| compound | case | functional | remark | result |
|---|---|---|---|---|
| bare Pd(111) slab | surface Pd atom (bonded to 9 Pd, and to F of the adsorbate; level with the adsorbate-free surface's top heavy atom; one of 3 alike) beside reacted NF3 (split into F2N (on Pd) and F (on Pd)), at a coverage of 0.95/nm² | PBEsol ΔSCF on r²SCAN+rVV10 geometries | its lab check passed, but had no case like this; other products may be lower | Pd 3d5/2 core-level binding energy (CLBE, Fermi-level reference, aligned to one measured peak) 334.83 eV; palladium 3d5/2 core-electron binding energy shift (ΔCEBE) from the same level in the substrate -0.26 eV |
| the reaction CH3OH* → CH3* + OH* on Ru(0001) precovered with 1.9 chd per nm² | 1.59 nm² cell, chd: 1,3-cyclohexadiene | rev-vdW-DF2 | a structure isn't fully relaxed | carbon-oxygen distance in the activated complex (bond being broken) 2.44 Å; ν_imag of the transition state (magnitude, slab frozen) 244 cm⁻¹; net charge on the adsorbate at the saddle point (Bader partitioning) -0.51 e; zero-point energy contribution to the forward activation barrier -0.20 eV |